scalar-relativistic r2SCAN gives a pair of neutral Te and Hg atoms in vacuum (pair potential normalized to the Coulomb repulsion of the bare nuclei, lowest electronic state obtained) (remark: not checked against measurements) a Coulomb screening factor for atoms 1.5 Å apart of 0.000982, a Coulomb screening factor for atoms 1.6 Å apart of 0.000676, a Coulomb screening factor for atoms 1.8 Å apart of 0.000304, a Coulomb screening factor for atoms 2 Å apart of 0.000119, a Coulomb screening factor for atoms 2.2 Å apart of 3.2e-05 and a Coulomb screening factor for atoms 2.4 Å apart of -1.28e-06.